First-principles data

Compound & Method & Result \\
\hline
gas-phase protolysis WH2Cp2 + HI → WH2CpI + CpH & ωB97X-D3(BJ) & W-I distance (new bond in the first product) 2.57 Å; W-I Mayer bond order (new bond in the first product) 1.15; Hirshfeld charge on the W in the first product 0.22 e; H-C distance (new bond in the second product) 1.11 Å; H-C Mayer bond order (new bond in the second product) 0.92 \\
gas-phase formation of WCl$_{4}$I and HCl from WCl$_{5}$ and HI by protonolysis & ωB97X-D3(BJ) & W-I distance (new bond in the first product) 2.55 Å; W-I Mayer bond order (new bond in the first product) 1.29; Hirshfeld charge on the W in the first product 0.45 e; H-Cl distance (new bond in the second product) 1.28 Å; H-Cl Mayer bond order (new bond in the second product) 0.99 \\